Computed values

O vacancy in the vicinity of the a-In3GaZn2O8/a-HfO2 interface, at a depth of 2.9 Å in amorphous In3GaZn2O8 from interface 1 / HISS (remark: one site in one model; one charge is only metastable; the glass itself may hold the carrier; includes a wider rearrangement of the stack; a lower structure may be missing; the same calculation in HSE06 missed its lab check) / transition level above valence band of amorphous In3GaZn2O8 (+2/+1): 3.35 eV
an O vacancy with added S near the interface of amorphous Al2O3 on amorphous In3GaZn2O8, 0.4 Å into the amorphous Al2O3 from interface 1 / DFT-r2SCAN (remark: one site in one model; a metastable level in HSE06; the passivant doesn't stay bonded at the defect; its depth differs with its charge; the same calculation in HSE06 missed its lab check) / transition level above valence band of amorphous In3GaZn2O8 (+4/+3): 0.94 eV